DFT results

With r2SCAN meta-GGA, we obtain for Ti3Au4C2 (space group #164) an E_form of -0.61 eV/atom.
With r2SCAN meta-GGA, we obtain for the (001) surface of Ta2WCo2Au2 (space group I4/mmm) a WF of 4.14 eV.
With r2SCAN meta-GGA, we obtain for a Li2S(110) slab (space group #136) an E_surf of 0.42 J m⁻².
Calculations on Mg3SiO (space group #15) with HSE06 hybrid DFT yield a calculated E_gap of 1.11 eV.
With r2SCAN meta-GGA, we obtain for Fe2TaSi (space group #225) a mean atomic volume of 12.4 Å³ per atom.
Calculations on B2CS (space group I-42d) with HSE06 hybrid DFT yield a magnetization M of 0.00 Bohr magnetons per atom.
Calculations on Mg2PdF6 (space group #136) with r2SCAN meta-GGA yield a G-modulus of 38 GPa and an E-modulus of 103 GPa.
With r2SCAN meta-GGA, we obtain for Pd2PtSb3 (space group #182) a compression modulus of 122 GPa.
With r2SCAN meta-GGA, we obtain for hydrogen in an interstitial position (H_i) in Sc2Co3Ge (space group #194) a H–host binding energy for a single guest atom of 0.21 eV, an excess volume of the cell with one added H atom over the pristine cell of 3.3 Å^3, a change in total magnetization of the cell upon insertion of one H atom of 0.50 Bohr magnetons and a net magnetic moment reduction caused by one added H atom of -0.50 Bohr magnetons.
With r2SCAN+rVV10, we obtain for TlCuO2 (space group Cmcm) an E_form of -0.68 eV/atom.
With r2SCAN meta-GGA, we obtain for the (011) surface of TiCuGaGe (space group Pmmm) a WF of 4.19 eV.
Calculations on TcSi23O48 (space group #5) with PBE0 yield a calculated E_gap of 3.68 eV.